{"formula": "TaNiAl", "sg": "Imma, orthorhombic", "xc": "PET-OMat-S (machine-learned potential)", "formation energy [eV/atom]": -0.45}